Simulation summary

A Ga atom (bonded to 4 O at 1.81 to 1.92 Å) (the lower in coupling of 2 such) in amorphous InGaZnO4 (cooled at 3 K/ps) (defect-free, quenched sample 2) was studied in HSE06 on r2SCAN geometries (remark: such values missed their lab check; a learned potential made the glass), where its ⁷¹Ga C_Q equals -17.2 MHz.